DFT results

When the reaction O-AlEt2* + H2O → O-AlEt(OH)* + C2H6 (co-reactant's ligand exchange; following O-H* + AlEt3 → O-AlEt2* + C2H6; the grafted Al is bonded to one O and one OH of the surface) on SiO2(101) surface (α-cristobalite) bearing 4.9 OH/nm² as single silanols (slab model with a 1.63 nm² lateral cell) is calculated with r²SCAN+rVV10 (remark: not checked against measurements), the adsorption energy prior to reaction, negative for binding is -1.02 eV, the reaction energy after desorption of the gaseous product, relative to the separated reactants is -1.07 eV, the reaction energy from separated reactants to separated products, best site found is -1.98 eV, the ΔE_rxn from the separated reactants to the adsorbed products, prior to desorption is -1.43 eV and the energy cost of desorbing the gaseous product from the surface is 0.37 eV.
We ran rev-vdW-DF2//r²SCAN+rVV10 on the reaction SbCl3(g) → SbCl2* + Cl* (dissociative adsorption) at the two atoms of one dimer (bare Si and bare Si) on otherwise H-covered Si(001)-2×1 (2.36 nm² cell) (remark: not checked against measurements) and found that its adsorption energy prior to reaction, negative for binding is -0.53 eV and its E(product) − E(separated reactants) is -2.69 eV.
When the etch step (*Ge)(*Si)GeCl2 + Cl2(g) → (*Si)GeCl3 + *GeCl (Cl2 breaking the Ge-Ge back bond; once the site has reacted with 1 Cl2) on Si0.5Ge0.5(100)-(2×1), with one Cl on each dimer atom (at the Ge that starts bonded to Cl at 2.18, Cl at 2.27, Si at 2.44 and Ge at 2.52 Å, whose 2.52 Å bond breaks, 1.22 nm² cell) is calculated with HSE06-D3(BJ)//r²SCAN+rVV10 with a ωB97M-V cluster correction (remark: not checked against measurements; includes the strain of a crowded layer; one random arrangement of the alloy), the pre-reaction adsorption energy (negative = favorable) is -0.10 eV and the energy change on forming the product from the separated reactants is -1.87 eV.
When the reaction BH3(g) → BH2* + H* (dissociative adsorption) at the two atoms of one dimer (bare Ge and bare Ge) on otherwise Cl-passivated Ge(001)-2×1 surface (slab model with a 2.56 nm² lateral cell) is calculated with RPBE//r²SCAN+rVV10 (remark: not checked against measurements), the adsorption energy prior to reaction, negative for binding is -0.79 eV.